Simulation summary

| crystal | symmetry | system | functional | remark | result |
|---|---|---|---|---|---|
| Au$_5$SnAs$_2$ | Immm | - | DFT-PBEsol | - | formation energy 0.1 eV per atom |
| (110) NiTeO$_4$ surface | Imma | 4.3 Å film | DFT-PBEsol | not the ground state | surface energy 0.7 J/m² |
| bridgmanite (MgSiO3) | Pnma | Te substituting for Mg, 1 in 8 | DFT-r2SCAN | - | substitution energy 11.1 eV |
| (11$\bar{2}$0) InAl$_2$BAs$_4$ surface | R3m | 5.9 Å film | HSE12 | - | ionization energy 5.1 eV |
| MoPt$_4$ | I4/m | - | DFT (LDA) | doubtful: it includes the strain energy of another functional's geometry | formation energy -0.3 eV per atom |
| RuSn$_2$ | I4/mcm | Y on the Ru site, 1 in 8 | DFT-HSE06 | - | density of states within about 0.4 eV of the Fermi level 0.404 states/eV per atom |
| RhCo$_2$Ni$_3$Al$_6$ | P4mm | - | DFT-r2SCAN | - | density of states within about 0.4 eV of the Fermi level 0.399 states/eV per atom; spin polarisation near the Fermi level 6.87 %; largest spin moment on one atom 0.698 μB |
| Cu2CdSnS3Se | Cm | neutral Se vacancy, 32-atom cell, from the pure elements | DFT-r2SCAN | - | formation energy 1.7 eV |
| (100) BaMgAsF surface | P4/nmm | 13.1 Å film | N12-SX | doubtful: it includes the strain energy of another functional's geometry | surface energy 0.8 J/m² |
| MoAl$_5$ | P6$_3$22 | vanadium on the Mo site, 1 in 6 | DFT-r2SCAN | - | substitution energy 0.5 eV |
| geikielite (magnesium titanate) | - | Bi on the Mg site, 1 in 8 | WC | - | net spin moment of the cell 1 μB; largest spin moment on one atom 0.397 μB |
| CaIr2In7 | I4/mmm | - | MACE-MPA-0 (machine-learned potential) | - | volume 24 Å³ per atom |
| MgTeMoO6 | P21212 | sheet, 2 layers | HISS+SOC | - | calculated smallest direct gap 4.885 eV; hole mass (harmonic mean over directions) 2.822 m_e |
| Na$_2$LiTlCl$_6$ | R3 | Pb on the Na site (site 1 of 2), 1 in 6 | HISS | - | calculated widest gap near the Fermi level 1.927 eV; calculated gap between filled and empty levels 1.294 eV; net spin moment of the cell 1 μB; largest spin moment on one atom 0.357 μB |
| Be$_8$Se$_5$O$_3$ | Cm | - | PBEsol+D3(BJ) | - | hole mass (harmonic mean over directions) 0.514 m_e; median energy of the optical transitions 6.863 eV |
| Fe$_5$Ga$_3$ | Cmmm | Ru on the Fe site (site 1 of 3), 20% Ru | DFT-r2SCAN | - | density of states within about 0.4 eV of the Fermi level 0.554 states/eV per atom; spin polarisation near the Fermi level -33.72 %; net spin moment of the cell 11.25 μB; largest spin moment on one atom 2.867 μB |